Task: estimate the rev-vdW-DF2 result for Nb2Al [I4/mmm] (remark: doubtful: it includes the strain energy of another functional's geometry).
Answer: formation energy from the elements -0.16 eV per atom

Q: What does LDA give for Y$_2$Ag$_2$MgGa$_2$ [No. 1] (P1 order) (remark: doubtful: it includes the strain energy of another functional's geometry)?
A: The formation energy from the elements is -0.41 eV per atom.

Task: estimate the HSE06 result for Fe5Pt4Ni [Pmmm] (remark: doubtful: it includes the strain energy of another functional's geometry).
Answer: formation energy from the elements -0.43 eV per atom

Task: estimate the PBEsol result for SrLi$_4$Ge$_3$ [No. 123].
Answer: formation energy from the elements -0.31 eV per atom

Q: What does r2SCAN give for Fe$_4$Ni$_2$InGa [No. 115] (remark: doubtful: it includes the strain energy of another functional's geometry)?
A: The formation energy from the elements is -0.05 eV per atom.

Task: estimate the r2SCAN+D3(BJ) result for WSeTe [No. 2] (P-1 order).
Answer: formation energy from the elements -0.30 eV per atom

Task: estimate the r2SCAN result for FeCo$_2$Pd [No. 156].
Answer: formation energy from the elements 0.06 eV per atom

Q: What does r2SCAN give for Co$_6$Cu$_2$AgAl$_6$ [No. 69] (remark: doubtful: it includes the strain energy of another functional's geometry)?
A: The formation energy from the elements is -0.22 eV per atom.

Task: estimate the PBEsol result for a 2D form of Ga$_2$Sb$_2$STe$_5$.
Answer: formation energy from the elements -0.14 eV per atom

Task: estimate the vdW-DF3-opt2 result for MgAu$_5$Ag$_2$ [No. 139].
Answer: formation energy from the elements -0.24 eV per atom

Q: What does r2SCAN give for La$_4$Ni$_3$PdO$_{10}$ [No. 2]?
A: The formation energy from the elements is -2.48 eV per atom.

Q: What does r2SCAN give for InAl6Sb7 [R3]?
A: The formation energy from the elements is -0.27 eV per atom.

Task: estimate the SCAN result for Y$_3$Ta$_2$N$_5$O$_2$ [No. 139] (remark: doubtful: it includes the strain energy of another functional's geometry).
Answer: formation energy from the elements -2.07 eV per atom

Task: estimate the vdW-DF-cx result for PbCuO$_2$ [No. 65].
Answer: formation energy from the elements -0.90 eV per atom

Q: What does PBEsol give for Ta3Ti3Ir2 [R32]?
A: The formation energy from the elements is -0.56 eV per atom.

Q: What does HSE06 give for Na$_2$AlBSe$_4$ [No. 82]?
A: The formation energy from the elements is -0.87 eV per atom.

Q: What does PBEsol give for CdSbP [No. 5]?
A: The formation energy from the elements is 0.00 eV per atom.

Q: What does r2SCAN give for Ag2TiSSe2 [Cmc21]?
A: The formation energy from the elements is -0.70 eV per atom.

Task: estimate the HSE06 result for NbRh3 [P63/mmc] (remark: doubtful: it includes the strain energy of another functional's geometry).
Answer: formation energy from the elements -0.69 eV per atom

Q: What does PBEsol give for Na2InGaS4 [Amm2]?
A: The formation energy from the elements is -0.86 eV per atom.

Task: estimate the r2SCAN result for Ti$_3$Cu$_4$SiGe [No. 189].
Answer: formation energy from the elements -0.41 eV per atom

Q: What does HSE06 give for Sn$_4$SbAs$_2$ [No. 1] (remark: doubtful: it includes the strain energy of another functional's geometry)?
A: The formation energy from the elements is 0.04 eV per atom.

Q: What does MACE-MPA-0 (machine-learned potential) give for Hf$_2$Nb$_2$CN [No. 156]?
A: The formation energy from the elements is -0.84 eV per atom.

Task: estimate the SevenNet-0 (machine-learned potential) result for RuAuF6 [R-3m].
Answer: formation energy from the elements -1.27 eV per atom